DFT results

alpha-quartz SiO2, N–Mg defect pair (NO–MgSi), charge -1, spin 1, about C1 symmetry, nucleus: O with 2 Si at 1.60 to 1.62 Å, 2.71 Å from the atom with the most spin by r2SCAN on HSE06 geometries → nuclear quadrupole coupling constant of ¹⁷O -4.88 MHz, Voronoi spin population of the atom 0.018 electrons
silicon-doped HfO2 in the polar Pca2_1 phase, Si on 6.25% of cation sites, Hf30Si2O64 SQS (one configuration), (111) film strained biaxially by 0%, collective polarization reversal, anions crossing the cation planes, Pbcm-mediated by r2SCAN meta-GGA (remark: the same calculation in r2SCAN+rVV10 missed its lab check; real films switch at far lower fields) → ideal coercive field from the steepest point of the switching energy profile, forward 19.7 MV/cm, intrinsic coercive field from max. dE/dP along the path, backward switching 20.3 MV/cm
amorphous multicomponent oxide with In, Ga and Zn cations in a mole ratio of 2:1:2, O atom (bonded to 3 In and 1 Ga at 1.92 to 2.45 Å), pristine, quenched model 1 by r2SCAN with semicore states (remark: such values missed their lab check; a learned potential made the glass) → ¹⁷O C_Q 3.13 MHz
iPrOH adsorbed on Si(110), with one H on each top Si atom, molecular adsorption, coverage 0.80 nm⁻² by HSE06-D3//r2SCAN+rVV10 (remark: not checked against measurements) → binding energy to the surface (negative if bound) -0.31 eV
monoclinic HfO2, H–Sc defect pair (H_i–Sc_Hf), defect charge 0, C1 point symmetry by HSE06 at r2SCAN's lattice → H-O bond distance at the defect site 0.981 Å, H···A distance (A = nearest acceptor faced by the defect H, here O) 1.808 Å
fcc Cu(111) / 7 atomic planes of N-terminated rock-salt TiN(111) / hcp Ru(0001) junction, lowest layer named first, shared in-plane supercell holding 13:9:12 surface cells, peak strain 2.5%, angle between close-packed rows across the lower interface 14°, across the upper 30° by r2SCAN meta-GGA (remark: an idealized interface) → interlayer distance from the TiN to the overlying Ru 1.67 Å, d_min(N-Ru) between the TiN and the top Ru 1.96 Å, d_min(Ti-Ru) between the TiN and the top Ru 2.84 Å
gaseous chlorodimethylgallium (GaMe2Cl), Ga atom (bonded to 2 C and Cl), isolated molecular species by PBEsol ΔSCF on r2SCAN+rVV10 geometries (remark: its lab check passed, but lacked some of these elements) → ΔBE(Ga 2p3/2) relative to Ga bonded to 3 C in GaMe3(g) 1.01 eV
clean (100) surface of TiN, O atom (bonded to C, and to Ti of the surface) of intact adsorbed HCOOH, coverage = 0.86/nm2 by r2SCAN ΔSCF on r2SCAN+rVV10 geometries (remark: not checked against measurements; at best metastable, as a reacted form is lower) → O 1s binding energy shift relative to O bonded to C in gas-phase HCOOH (work function of the adsorbate-free surface added) -3.51 eV, initial-state O 1s chemical shift referenced to C-bonded O in the free HCOOH molecule, after adding the surface's pre-adsorption work function 0.18 eV, O 1s BE shift due to final-state effects, referenced to O bound to C in HCOOH vapor (WF of the adsorbate-free surface added to the BE) -3.69 eV
gaseous NiO(OH)⁻, triplet, anion of: hydroxooxonickel by PBE0-D3(BJ)//ωB97X-D3(BJ) (remark: the singlet is spin-contaminated, so the true gap is probably about twice this) → electronic energy difference (singlet minus triplet) 0.49 eV
Al replacing Hf in amorphous HfO2 between ruthenium (0001) electrodes, mixed O/Ru site (5 O, 3 Ru), 2.6 Å from the electrode's outermost plane at interface 1, 10.5×10¹³ cm⁻² by HSE06 hybrid DFT (remark: one site in one model; includes another atom's leaving its site; run without spin) → change in the electrode's Bader electron count caused by the defect -0.44, Bader charge on Al 2.56 e
SiBrCH3* on Si-terminated NbSi2(10-12) by RPBE//rev-vdW-DF2 (remark: the same calculation in rev-vdW-DF2 missed its lab check) → formation energy referenced to gas-phase CH4, SiH4, HBr and H2 -0.44 eV
aqueous conversion of [Bi(C4H4O6)(H2O)5]⁺ (distorted pentagonal bipyramidal, singlet, ligand bound by 1 alcohol O and 1 carboxyl O, protonated at alcohol O and carboxyl O) to [Bi(C4H4O6)(H2O)4]⁺ (octahedral, singlet, ligand bound by 1 alcohol O and 1 carboxyl O, protonated at alcohol O and carboxyl O), balanced by liquid water; ligand, in any protonation state: L-tartrate by PBE0-D3(BJ)/SMD//B3LYP-D4 with no outer waters (remark: not checked against measurements) → Gibbs energy change under standard-state conditions at 25 °C -3.4 kJ mol⁻¹